Compound; Case; Functional; Remark; Net spin moment (charge state -1) [μB]; Length of the C atom's shortest bond, to O (charge state -1) [Å]; Intrinsic atomic orbital (IAO) charge of the C atom (charge state -1) [e]; Largest Hirshfeld spin of one atom, on C (charge state -1) [μB]
C-for-Si substitution in the near-interface region of the SiO2/4H-SiC(1-100) stack; a-SiO2 side, 0.3 Å from interface 1, local coordination 1 C + 3 O; HSE; "one site in one model; involves a charge that breaks a bond of the interface's own"; 1; 1.376; 0.62; 0.42